Simulation summary

Crystal & Theory & Remark & Binding energy of the free neutral atom to the sheet (positive if bound) [eV] \\
\hline
an adatom of N on free-standing monolayer GaS & r2SCAN+rVV10 & the same atoms are lower as another defect; not checked against measurements & 1.32 \\
W adsorbed on free-standing single-layer 2H-WSe$_{2}$ with 2% biaxial compressive strain & HSE06 & the same atoms are lower as another defect; not checked against measurements & 0.55 \\
Nb adatom on a freestanding 2H-MoS$_{2}$ monolayer & HSE06 & the same atoms are lower as another defect; not checked against measurements & 2.11 \\